Computed values

Within HSE06+D3(BJ), AlIn5Ga2Te2Se6 (space group Pm, no. 6) (remark: doubtful: it includes the strain energy of another functional's geometry) is found to have an In3GaTeSe3–Al3GaTeSe3 mixing energy (R3m endmembers as reference) of -2.508 meV atom⁻¹.